First-principles data

Formula  Space group  Method  Remark  Enthalpy of formation [eV/atom]
CaCu2GaSi  I4mm  hybrid DFT (HSE06)  -  -0.33
Mg$_{2}$Zn$_{3}$STe$_{4}$  R3m  r2SCAN+rVV10  -  -0.74
ZrIr$_{2}$Ga  P4/mmm  vdW-DF3-opt1  -  -0.72
Si$_{5}$GeSn$_{4}$  R3m  r2SCAN-L  doubtful: it includes the strain energy of another functional's geometry  0.12